LaCuGa11 (space group C2/m) | r2SCAN meta-GGA | L*: 91 | CIELAB red-green coordinate a*: 1 | b* coordinate in CIELAB colour space: 1 | C* (CIELAB color): 1
Y12Cu6Al (space group Im-3) | r2SCAN meta-GGA | interband ε$_2$ at 3 eV: 8.0 | interband ε$_2$ at 5 eV: 5.7